First-principles data

Calculations on K5Sr2Bi3 (I4/mmm) with PBEsol yield a C44 of 10.17 GPa. With SevenNet-0 (machine-learned potential), we obtain for Ti3W3Al2C4 (No. 164) a C44 of 29.31 GPa and a polycrystalline Poisson's ratio ν (Hill average) of 0.388. Calculations on In4GaSb5 (R3m) with MACE-MPA-0 (machine-learned potential) yield a C44 of 15.55 GPa. With PET-MAD-S 1.6 (machine-learned potential), we obtain for TiTaRu2 (No. 123) a C44 of 85.30 GPa, a polycrystalline Poisson's ratio ν (Hill average) of 0.294, an aggregate compressional wave velocity V_P of 4.744 km s⁻¹, an aggregate shear-wave velocity V_S of 2.562 km s⁻¹ and a θ_D from the mean sound velocity of 343.3 K. Calculations on CoPdNi (P3m1) with EAM (force field) yield a C44 of 49.05 GPa, a polycrystalline Poisson's ratio ν (Hill average) of 0.344, an aggregate compressional wave velocity V_P of 4.873 km s⁻¹, an aggregate shear-wave velocity V_S of 2.377 km s⁻¹ and a θ_D from the mean sound velocity of 342.1 K. Calculations on ordered CdSe0.2Te0.8 (No. 160) with SevenNet-0 (machine-learned potential) yield a C44 of 8.77 GPa. With PET-OMat-S (machine-learned potential), we obtain for ZrCuInBi (No. 129) a C44 of 19.59 GPa, a polycrystalline Poisson's ratio ν (Hill average) of 0.354, an aggregate compressional wave velocity V_P of 3.644 km s⁻¹, an aggregate shear-wave velocity V_S of 1.732 km s⁻¹ and a θ_D from the mean sound velocity of 209.3 K. Calculations on SnSi2Ge3 (No. 119) with SevenNet-0 (machine-learned potential) yield a C44 of 18.43 GPa. Calculations on NaLiTaNbO6 (No. 146) with MACE-MPA-0 (machine-learned potential) yield a C44 of 18.17 GPa, a frequency of the highest optical mode at Γ in the computed cell of 769.7 cm⁻¹, a polycrystalline Poisson's ratio ν (Hill average) of 0.278, an aggregate compressional wave velocity V_P of 4.596 km s⁻¹, an aggregate shear-wave velocity V_S of 2.550 km s⁻¹ and a θ_D from the mean sound velocity of 363.3 K. Calculations on NaPd2O3 (R-3m) with MACE-MPA-0 (machine-learned potential) yield a C44 of 4.19 GPa, a frequency of the highest optical mode at Γ in the computed cell of 469.9 cm⁻¹ and a polycrystalline Poisson's ratio ν (Hill average) of 0.365. With MACE-MPA-0+D3(BJ) (machine-learned potential), we obtain for ScAl3O6 (No. 146) a C44 of 112.5 GPa, a polycrystalline Poisson's ratio ν (Hill average) of 0.267, an aggregate compressional wave velocity V_P of 9.612 km s⁻¹, an aggregate shear-wave velocity V_S of 5.416 km s⁻¹ and a θ_D from the mean sound velocity of 854.3 K. Calculations on VCoSi (No. 216) with PBE yield a C44 of 112.5 GPa. With EAM (force field), we obtain for FePtNi (No. 156) a C44 of 44.58 GPa, a polycrystalline Poisson's ratio ν (Hill average) of 0.372, an aggregate compressional wave velocity V_P of 4.068 km s⁻¹, an aggregate shear-wave velocity V_S of 1.836 km s⁻¹ and a θ_D from the mean sound velocity of 268.2 K. With PET-OMat-S (machine-learned potential), we obtain for ordered Ta0.5Nb0.5C (No. 187) a C44 of 59.73 GPa and a polycrystalline Poisson's ratio ν (Hill average) of 0.328. Experimentally, LiTaO3 (R3c) has a C44 of 94 GPa (trigonal, single crystal, constant electric field), a Poisson's ratio of 0.207 (trigonal, 298 K, Hill average of measured adiabatic single-crystal elastic constants), a longitudinal speed of sound of 6.19 km/s, a transverse speed of sound of 3.514 km/s (trigonal, 298 K, Hill average of measured adiabatic single-crystal elastic constants) and a Debye temperature of 452 K (diffraction, tantalum-rich crystal, X-ray Debye-Waller factor). Calculations on ferroelectric LiTaO3 (R3c) with r2SCAN yield a C44 of 95.88 GPa, a polycrystalline Poisson's ratio ν (Hill average) of 0.218, an aggregate compressional wave velocity V_P of 5.885 km s⁻¹, an aggregate shear-wave velocity V_S of 3.535 km s⁻¹ and a θ_D from the mean sound velocity of 531.5 K. With PET-OMat-S (machine-learned potential), we obtain for Hf4NbC5 (No. 139) a C44 of 157.8 GPa, a polycrystalline Poisson's ratio ν (Hill average) of 0.208, an aggregate compressional wave velocity V_P of 6.378 km s⁻¹, an aggregate shear-wave velocity V_S of 3.874 km s⁻¹ and a θ_D from the mean sound velocity of 552.3 K.